rock-salt GeTe / DFT-PBE / D(E_F) 0.009 states/eV per atom